Q: What does BEEF-vdW give for a (110)-oriented surface of NbCu2 intermetallic [I4/mmm, #139] (9.6 Å film) (remark: doubtful: it includes the strain energy of another functional's geometry)?
A: The surface energy σ is 1.85 J/m^2.

Q: What does r²SCAN+SOC give for WCu4Al3 intermetallic [P4/mmm, #123]?
A: The electronic density of states near the Fermi level (within about 0.2 eV) is 0.223 states/eV per atom.

Q: What does HSE12s give for a neutral vacant tin site in La2FeSnO6 (lanthanum iron tin oxide) [R-3, #148] (40-atom cell) (remark: not the ground state)?
A: The calculated largest gap near EF is 3.763 eV, the calculated E_gap (HOMO-LUMO) is 3.763 eV, the net magnetic moment of the simulation cell (spin only) is 20 Bohr magnetons and the largest on-site spin moment is 4.332 Bohr magnetons.

Task: estimate the MACE-MPA-0 (machine-learned potential) result for PdNiSn2 intermetallic [P-3m1, #164].
Answer: B0 93 GPa